formula & system & functional & harmonic vibrational frequency of the band's lowest mode [cm⁻¹] & highest harmonic frequency in the band [cm⁻¹] \\
\hline
AlN(10$\bar{1}$0) passivated with one NH$_2$ group on every outermost Al and one H atom on every outermost N & band of the Al-N stretch of NH2 bonded to Al (mixed with the motion of the slab's own bonds; the lower in wavenumber of 2 such; 5 modes per cell) at the reacting site before the step N-H* + MoO2Cl2 → N-MoO2Cl* + HCl, computational cell 0.9 nm² in area & r2SCAN+rVV10 & 708 & 722 \\